DFT results

r²SCAN+rVV10 gives Co<sub>5</sub>RuMoW [C2] (uniaxially strained by -2.4% along [010], zero transverse strain) a computed band gap of 0.00 eV.